Within DFT (r2SCAN), interstitial Ta in HfZrO4 (P-1) (an ordered alloy) (remark: the spin is unsure; a lower state may be missing) is found to have a m_loc(Ta), q = 0, PAW-sphere projection of 0.27 μB.
Within r2SCAN+rVV10, the removal of one surface atom as Ti(g) on rearranged form of bare C54-TiSi2(001), after adsorbing 5.1 N per nm² (1.57 nm² cell) (remark: not checked against measurements; a rebuilt layer, which a real surface needn't reach; an upper bound) is found to have an energy cost of removal at the easiest site found, with any ligands abstracted from the surface of 7.30 eV.
Chromium replacing lanthanum in hexagonal La2O3 (P-3m1) (charge 0, spin 3/2, about Cs symmetry, nucleus: La with 7 O at 2.37 to 2.78 Å, 3.9 Å from the atom with the most spin, mean of 2 alike) was studied in PBEsol on HSE06 geometries (remark: hardly checked against measurements for such a metal; the isotropic part lacks core polarization), where its isotropic hyperfine constant a_iso of ¹³⁹La equals -1.51 MHz and its axial component T of the ¹³⁹La A-tensor (A∥ = a_iso + 2T) equals -0.32 MHz.
Within RPBE//rev-vdW-DF2, CH3CCH(ads) on Ti5Si3(0001) with Si/Ti termination (remark: the same calculation in rev-vdW-DF2 missed its lab check; the program warned about an electronic state) is found to have an E_ads (negative if bound) of -3.19 eV and a formation energy ΔEf with respect to gaseous CH4 and H2 of 1.78 eV.